Task: estimate the r2SCAN+rVV10 result for MoCl5 adsorbed on H-terminated Ge(100)-(2×1) with one H per dimer atom (undissociated, 0.78 molecules/nm²) (remark: the gap nearly closes, so it's sensitive to the cell and method).
Answer: shortest bond from adsorbate Mo to surface H 1.96 Å and largest change in Mo-Cl bond length on adsorption 0.084 Å